Task: estimate the rVV10 result for In8WSSe6 (P3m1, #156).
Answer: heat of formation -0.20 eV per atom

Task: estimate the rev-vdW-DF2 result for ZrPbS4 (P3m1, #156).
Answer: V/N 23.5 Å³/atom

Q: What does rSCAN give for Al3PAs2 (P3m1)?
A: The computed lowest direct bandgap is 2.526 eV.

Q: What does BLYP give for a freestanding sheet of VReS4 (biaxial strain ε∥ = -1%)?
A: The electron effective mass m* is 0.57 m0.